Calculated properties

crystal & case & method & shortest N-Ni distance [Å] & shortest N-Al distance [Å] & Bader charge of the N solute [e] & expansion normal to the boundary, relative to the clean one [Å] \\
\hline
N in an interstitial site of the Σ3 (111)[11̄0] symmetric tilt boundary of CsCl-type NiAl & 3.52 solute atoms/nm² & r²SCAN & 1.90 & 2.01 & -2.21 & 0.06 \\